Computed values

According to GGA-PBEsol, orthorhombic HfFe3PtNi (Pmm2) (2.5 GPa) has an electronic density of states near the Fermi level (within about 0.2 eV) of 0.972 states/eV per atom, a DOS spin polarization near EF of -44.41 % and a largest single-site spin moment (m_max) of 2.585 μ_B.
At the r²SCAN level, hexagonal Ta4SnC2Se (P-6m2) shows an electronic density of states near the Fermi level (within about 0.2 eV) of 0.364 states/eV per atom.
At the GGA-PBEsol level, ZrGe (Pnma) (-2.25% biaxial strain in the (001) plane) shows an electronic density of states near the Fermi level (within about 0.2 eV) of 0.225 states/eV per atom, an E_strain of 17.97 meV per atom and an average in-plane stress (tensile positive) of -7.080 GPa.
At the LDA level, cubic Ti3Cu (Pm-3m) ((110) biaxial strain, ε∥ = +1%, ε⊥ = 0) shows an electronic density of states near the Fermi level (within about 0.2 eV) of 1.687 states/eV per atom, a mean Fermi velocity ⟨vF⟩ of 1.666 10⁵ m/s, an E_strain of 2.581 meV per atom and an average in-plane stress (tensile positive) of 2.694 GPa.
At the r²SCAN level, tetragonal SrRhIrGe2 (I-4m2) (biaxial ε∥ = +1%, (110) plane) shows an electronic density of states near the Fermi level (within about 0.2 eV) of 0.245 states/eV per atom, an E_strain of 2.147 meV per atom and an average in-plane stress (tensile positive) of 1.929 GPa.
According to HSE, tetragonal LiNbPt2 (P4/mmm) (biaxial ε∥ = +2%, (001) plane) has an electronic density of states near the Fermi level (within about 0.2 eV) of 0.423 states/eV per atom and a mean Fermi velocity ⟨vF⟩ of 7.843 10⁵ m/s.
According to SCAN, rhombohedral HfSb (R3m) has an electronic density of states near the Fermi level (within about 0.2 eV) of 0.302 states/eV per atom and a mean Fermi velocity ⟨vF⟩ of 3.080 10⁵ m/s.
According to r²SCAN, rhombohedral Ni3InSnS2 (R-3m) (biaxial ε∥ = +0.75%, (0001) plane) has an electronic density of states near the Fermi level (within about 0.2 eV) of 0.449 states/eV per atom, an E_strain of 0.847 meV per atom and an average in-plane stress (tensile positive) of 1.085 GPa.
At the rev-vdW-DF2 level, V2C (I4/mcm) (on the lattice of V2B) shows an electronic density of states near the Fermi level (within about 0.2 eV) of 0.568 states/eV per atom.
According to GGA-PBEsol, hexagonal NbPtGa (P-62m) has an electronic density of states near the Fermi level (within about 0.2 eV) of 0.722 states/eV per atom.
According to r2SCAN+rVV10, tetragonal AgPbSBr (P4/nmm) has an electronic density of states near the Fermi level (within about 0.2 eV) of 0.143 states/eV per atom.
At the r2SCAN+rVV10 level, Ti5Al2C3 (R-3m) shows an electronic density of states near the Fermi level (within about 0.2 eV) of 0.315 states/eV per atom.
According to GGA-PBEsol, tetragonal YLu2Au3 (P4/mmm) has an electronic density of states near the Fermi level (within about 0.2 eV) of 0.501 states/eV per atom.
At the MS-PBEl level, hexagonal HfNiGe (P-62m) shows an electronic density of states near the Fermi level (within about 0.2 eV) of 0.417 states/eV per atom.
At the LDA level, tetragonal MnAu4Mg3 (I4/mmm) shows an electronic density of states near the Fermi level (within about 0.2 eV) of 0.344 states/eV per atom, a DOS spin polarization near EF of -15.19 % and a largest single-site spin moment (m_max) of 3.793 μ_B.
According to HSE, Y2GaAl4Si (Amm2) (-0.75% biaxial strain in the (001) plane) has an electronic density of states near the Fermi level (within about 0.2 eV) of 0.172 states/eV per atom, an E_strain of 0.267 meV per atom and an average in-plane stress (tensile positive) of -0.337 GPa.
At the r²SCAN level, tetragonal RhCu3 (I4/mmm) shows an electronic density of states near the Fermi level (within about 0.2 eV) of 0.589 states/eV per atom and a mean Fermi velocity ⟨vF⟩ of 2.278 10⁵ m/s.
At the HSE level, monoclinic W2Ru3Ni (Cm) (biaxial ε∥ = -2.4%, (100) plane) shows an electronic density of states near the Fermi level (within about 0.2 eV) of 0.704 states/eV per atom, an E_strain of 14.27 meV per atom and an average in-plane stress (tensile positive) of -6.708 GPa.
At the r²SCAN level, tetragonal TaAg8 (I4/mmm) (4 GPa) shows an electronic density of states near the Fermi level (within about 0.2 eV) of 0.374 states/eV per atom.
At the BEEF-vdW level, tetragonal Mn2Mo3Pt2Ni3 (P4/mmm) (biaxial ε∥ = -1%, (110) plane) shows an electronic density of states near the Fermi level (within about 0.2 eV) of 0.856 states/eV per atom, a DOS spin polarization near EF of -8.39 % and a largest single-site spin moment (m_max) of 3.390 μ_B.
According to r²SCAN, tetragonal Ti3Mn2Pd (P4/mmm) has an electronic density of states near the Fermi level (within about 0.2 eV) of 0.317 states/eV per atom.
According to r²SCAN, trigonal Ge4SiC (P3m1) has an electronic density of states near the Fermi level (within about 0.2 eV) of 0.083 states/eV per atom.
At the revTPSS level, AlB3NP3 (Pm) shows an electronic density of states near the Fermi level (within about 0.2 eV) of 0.085 states/eV per atom.
According to BEEF-vdW, rhombohedral Ta2Cu2C (R-3m) has an electronic density of states near the Fermi level (within about 0.2 eV) of 0.355 states/eV per atom.
According to optB88-vdW, monoclinic TiRh2Al5 (Cm) (constrained to the TiNi2Al5 lattice) has an electronic density of states near the Fermi level (within about 0.2 eV) of 0.531 states/eV per atom.
At the r²SCAN level, orthorhombic SbAl4PAs4 (Imm2) (6 GPa) shows an electronic density of states near the Fermi level (within about 0.2 eV) of 0.271 states/eV per atom.
At the mBEEF level, trigonal Pd2AuAgSn4 (P-3m1) (constrained to the Pd2AuCuSn4 lattice) shows an electronic density of states near the Fermi level (within about 0.2 eV) of 0.347 states/eV per atom.
At the LDA level, orthorhombic NiGe (Pnma) (+1% biaxial strain in the (001) plane) shows an electronic density of states near the Fermi level (within about 0.2 eV) of 0.288 states/eV per atom.
At the LDA level, tetragonal GeSiC (I-4m2) shows an electronic density of states near the Fermi level (within about 0.2 eV) of 0.150 states/eV per atom.
At the r²SCAN level, cubic TiAg2Al (Fm-3m) (constrained to the TiCu2Al lattice) shows an electronic density of states near the Fermi level (within about 0.2 eV) of 0.475 states/eV per atom, a mean Fermi velocity ⟨vF⟩ of 4.702 10⁵ m/s, a polycrystalline shear modulus in the Voigt-Reuss-Hill approximation of 63.07 GPa, an E_Hill of 176.9 GPa, an elastic stiffness coefficient c11 of 318.4 GPa and an elastic stiffness coefficient c12 of 294.4 GPa.
At the r²SCAN level, Hf3In2 (R-3m) (at 2 GPa) shows an electronic density of states near the Fermi level (within about 0.2 eV) of 0.866 states/eV per atom.
At the LDA level, hexagonal Fe3Sn2Ge (P6/mmm) (up-up-down spin configuration) (remark: doubtful) shows an electronic density of states near the Fermi level (within about 0.2 eV) of 1.573 states/eV per atom and an energy difference E − E(ferromagnetic start) of 185.5 meV per Fe atom.